Computed values

- polar orthorhombic (Pca21) ZrO2 with Lu on 6.25% of the cation sites and compensating vacancies on 1.56% of the O sites, (111) film at -2% biaxial strain, one quasi-random Zr30Lu2O63 cell, uniform polarization reversal with the polar and spacer layers swapping roles: DFT-LDA (remark: not checked against measurements) polarisation switching barrier 31.0 meV per formula unit, total energy change on polarization reversal with the dopant configuration frozen 19.0 meV per formula unit, half of the polarisation reversal 2P_s along the c-axis 55.3 μC/cm2
- a-InGaO (In:Ga = 1:1), In atom (with a share of the trapped electrons; neighbours O at 2.11, 2.19 and 2.24 Å; nearest metal Ga at 2.62 Å; 1.77 Å from the defect) at an O vacancy holding one H (charge -1; as H on metal; the missing O was bonded to 2 In and 1 Ga; nearest metals Ga at 1.5 Å, In at 1.8 Å, In at 2.3 Å, Ga at 3.0 Å and Ga at 3.3 Å): r2SCAN ΔSCF (remark: not checked against measurements; a learned potential made the glass; it may ionize in a larger cell; metals trap two of the electrons, and in HSE06 such forms are almost never as stable as charge +1; without the cell's charged background, about 0.2 eV higher per unit of positive charge) In 3d chemical shift in binding energy, referenced to the average of all In sites in the defect-free film -0.35 eV
- substitutional P on a Ti site at the C54 TiSi$_2$(001)/bcc Ta(110) coincidence interface, solute areal density 1/(1.18 nm²), lattice-matched with 6:15 surface cells at a relative rotation of 10.7°, Ta lattice strained 1.6% and 0.2%, lattice parameters ordered a < b < c: DFT (PBEsol) (remark: not checked against measurements; an idealized interface, with no sites tried inside the Ta; the solute relaxes over 1 Å off that site) segregation energy at the most stable site, relative to a substitutional site in bulk TiSi$_2$ (negative = favorable segregation) -3.37 eV
- clean Si(001)-2×1, reaction GeH3C4H9(g) → GeH2C4H9* + H* (dissociative adsorption) at neighbouring atoms of two dimers in one row (bare Si and bare Si), 2.36 nm² cell: r2SCAN+rVV10 (remark: not checked against measurements; a state with two lone dangling bonds may have a lower, spin-polarized form) reaction energy ΔE (separated reactants → product) -2.48 eV
- aluminum nitride, Y$_\text{Al}$-Va$_\text{N}$ pair, charge 0, spin 1/2, about Cs symmetry, nucleus: Al with 4 N at 1.88 to 1.93 Å, 4.78 Å from the atom with the most spin: r2SCAN on HSE06 geometries ²⁷Al nuclear quadrupole coupling constant (NQCC) 3.85 MHz, N↑ − N↓ in the atom's Voronoi cell 0.007 electrons
- hexagonal silicon carbide (P6$_3$mc), O on C's site at the C core of the basal 90° Shockley partial, 4H polytype, Burgers vector 1/3⟨1-100⟩, line along ⟨11-20⟩, glide plane (0001), core structure: glide set, with the single-period reconstruction, one defect per 12.3 Å of line: r2SCAN meta-GGA (remark: this method missed its lab check in Si; the clean core has a lower form, which was corrected for) segregation energy from the bulk (charge state +2) to the dislocation core (charge state 0), Fermi level at mid-gap, sign chosen so that positive means attraction 3.38 eV, defect–dislocation interaction energy at defect charge q = 0, with attraction counted as positive 4.45 eV
- α-cristobalite SiO$_2$(101) with a single-silanol density of 4.9 nm⁻², reaction O-SiHCl2* + O → O-SiCl2* + OH (hydrogen abstraction by a radical; following O-H* + SiHCl3 → O-SiHCl2* + HCl; the grafted Si is bonded to one O of the surface), lateral cell size 1.63 nm²: r2SCAN+rVV10 (remark: not checked against measurements) reaction energy ΔE at the best site sampled, with reactants and products at infinite separation -0.64 eV
- the transition state of the gas-phase ligand exchange PtF6 + SiH3N(CH3)2 → Pt(N(CH3)2)F5 + SiH3F, triplet path, step 2 of 2: ωB97X-D3(BJ) magnitude of the imaginary wavenumber 310 1/cm, bond length d_F–N of the additional bond between the two reacting species 2.15 angstrom, Mayer bond order for the additional inter-reactant F-N bond 0.12, bond length d_F–Si of the additional bond between the two reacting species 2.35 angstrom, Mayer bond order for the additional inter-reactant F-Si bond 0.19, overall charge on the first reactant's atoms by Hirshfeld (stockholder) partitioning -0.68 e
- gas-phase conversion of WOF$_4$ to WO(CH$_3$CH$_2$O)F$_3$ via protonolysis by CH$_3$CH$_2$OH with release of HF: CCSD(T)//ωB97X-D3(BJ) (remark: the same calculation in ωB97M-V missed its lab check on activation energies; the saddle lies below the separated products; its basis overbinds saddles with such heavy atoms, so the barrier is probably too low) 298 K activation enthalpy for the singlet channel measured from the separated-reactant asymptote -11.9 kJ mol⁻¹
- glassy Y$_2$O$_3$, one H2 molecule, lowest-energy site in one cell, centered 2.44 Å from the nearest atom of the pristine glass, shortest contact H–O 2.10 Å: PBE0-D3(BJ) on r2SCAN+rVV10 geometries (remark: not checked against measurements; a learned potential made the glass; for the intact gas, which may also react with the glass) incorporation energy E$_{inc}$ (free-gas reference, negative means bound) -0.12 eV
- the reaction ZrHBr3* + H* → ZrBr3* + H2* on Al-terminated D023-ZrAl3(110): r2SCAN+rVV10//rev-vdW-DF2 (remark: the same calculation in rev-vdW-DF2 missed its lab check; only an estimate, as no saddle converged) transition-state energy relative to the separately adsorbed reactants 1.57 eV
- H$_3$PO$_4$-facilitated water attack on cluster-modeled SiBN (Si(NH$_2$)$_3$-NHBH$_2$) with Si-N bond rupture in an aqueous medium, 3 additional explicit water molecules, 1 M etchant, associative mechanism: ωB97M-V/SMD//B3LYP-D4 (remark: this method missed its lab check; the change with temperature is unreliable; probably overstates the barrier, as another protonated group would leave first; ωB97M-V's Si-N barriers are far below those from measured etch rates) Gibbs free energy of activation ΔG‡ at 80 °C for the greatest climb from the reactants or any previously reached minimum (whether or not on the path) 95.5 kJ mol⁻¹, decadic logarithm of the Eyring–Polanyi rate per bond in s⁻¹ at 80 °C with etchant at 1 mol dm⁻³ -1.3, Gibbs free energy of activation ΔG‡ at 160 °C for the greatest climb from the reactants or any previously reached minimum (whether or not on the path) 95.1 kJ mol⁻¹, decadic logarithm of the Eyring–Polanyi rate per bond in s⁻¹ at 160 °C with etchant at 1 mol dm⁻³ 1.5
- the aqueous cleavage of the Si-H bond of SiH2(OH)-H by HF, 3 further explicit waters, etchant at 1 mol/L, associative path: PBE0-D3(BJ)/SMD//B3LYP-D4 (remark: this method missed its lab check) G(reactant complex) − G(separated reactants) at 25 °C 14.2 kJ mol⁻¹, ΔG(INT) vs. separated reactants (adduct, 25 °C) 49.8 kJ mol⁻¹, ΔG‡ of TS2 (Si–H scission with H transfer, 25 °C) measured from the separated reactants 56.4 kJ mol⁻¹, Gibbs free energy change from the separated reactants to the product complex at 25 °C -71.4 kJ mol⁻¹
- a-GaZnO (Ga:Zn = 1:2), Zn atom (bonded to 4 O; 2.72 Å from the defect) at an O vacancy holding two H (charge +2; as one H on metal and a hydroxyl; the missing O was bonded to 2 Ga and 1 Zn; nearest metals Ga at 1.9 Å, Ga at 1.9 Å, Ga at 2.9 Å, Zn at 3.0 Å and Zn at 3.3 Å): LAK on r2SCAN geometries (remark: such values missed their lab check; a learned potential made the glass) ⁶⁷Zn NQCC (C_Q) 17.3 MHz
- uncovered (111) face of In$_2$O$_3$ in its bixbyite form, surface O atom (bonded to 2 In, and to Si of the adsorbate; 0.2 Å above the adsorbate-free surface's top heavy atom) beside reacted SiHCl3 (split into Cl2HSi (on O) and Cl (on In)), coverage 0.56 × 10¹⁴ cm⁻²: PBEsol ΔSCF on r2SCAN+rVV10 geometries (remark: its lab check passed, but had no case like this; other products may be lower) O 1s core-level binding energy (CLBE, from the surface's pre-adsorption vacuum level, aligned to one measured peak) 536.81 eV, E$_B$(O 1s) − E$_B$(substrate O 1s) 1.70 eV
- hexagonal titanium (P6$_3$/mmc), Na diffusing by the vacancy mechanism, substitutional on the Ti site, paired with V_Ti: optB86b-vdW on r2SCAN geometries (remark: the same calculation in r2SCAN missed its lab check on differences between solutes; a structure wasn't relaxed in its final electronic state) E$_a$ for diffusion, equilibrium c$_v$ 2.51 eV, diffusion activation energy at constant vacancy concentration 0.33 eV
- HfF4(100), ligand transfer F* + BF2Cl → Cl* + BF3, which hands Cl to a top Hf atom (originally bonded to 6 F), 1.52 nm² cell: HSE06-D3(BJ)//r2SCAN+rVV10 (remark: r2SCAN+rVV10 missed its lab check on barriers; a more strongly bound state lies off this path) maximum energy climb along the path through desorption, from any state to a later one 0.16 eV
- trigonal ditungsten carbide (P$\bar{3}$1m), point defect Ge$_\text{C}$, lowest of the nonequivalent sites, elemental-reference or zero-vacancy-energy bounds for the rich limits, equilibrium with other compounds disregarded: PBEsol on r2SCAN geometries (remark: not checked against measurements) dissolution energy of Ge from bulk Ge (W-rich) 4.54 eV, dissolution energy of Ge from bulk Ge (C-rich) 4.75 eV
- an O vacancy with added 2 H near the interface of SiO2 on 4H-SiC(11-20), 0.6 Å into the amorphous SiO2 from interface 1: TASK (remark: one site in one model; one charge is only metastable; the same calculation in HSE06 missed its lab check) position of the -1/-2 charge transition level relative to the valence-band maximum of 4H-SiC 3.08 eV
- the reaction SiCl4* → SiCl3* + Cl* on Ni/Si-terminated NiSi(111) precovered with 6.9 Cl per nm², 1.16 nm² cell: RPBE//rev-vdW-DF2 (remark: the saddle has no imaginary mode on a rigid slab; the saddle is mainly another motion than the bond's breaking) E$_a$,app (from the gas-phase reactant) 3.20 eV, TS energy shift, covered minus clean surface, gas-referenced 2.15 eV
- amorphous Al$_3$O$_3$N with one added Ni atom, q = -1, midgap Fermi level, mean over the most stable site in each supercell: DD-PBE0 on r2SCAN geometries (remark: not checked against measurements; a learned potential made the glass) solution energy relative to an isolated Ni atom 0.55 eV
- reaction SiI$_3$N(C(CH$_3$)(NCH$_3$))(CH$_3$)* → SiI$_2$N(C(CH$_3$)(NCH$_3$))(CH$_3$)* + I* on Sc/Si-terminated ScSi(010) (axes c < a < b): harmonic transition-state theory on RPBE//rev-vdW-DF2 (remark: it probably has a faster way to split; no saddle, as the path falls straight to the products; a reactant or product has no intact minimum; further bonds break past the saddle) log10 of the reverse rate constant in s⁻¹ at 300 °C, per site at unit coverages -3.7
- cubic ruthenium aluminide (Pm$\bar{3}$m), O$_\text{i}$-Va$_\text{Ru}$ pair, in a hole beside the vacant site: r2SCAN + defect scattering theory (remark: not checked against measurements) Δρ$_0$/c in the dilute limit 10.6 μΩ cm per at.%
- amorphous In-Ga-Zn oxide (In:Ga:Zn = 2:1:2), Zn atom (bonded to 4 O at 1.89 to 2.11 Å), defect-free, quenched sample 5: HSE06 on r2SCAN geometries (remark: such values missed their lab check; a learned potential made the glass) ⁶⁷Zn NQCC (C_Q) 25.8 MHz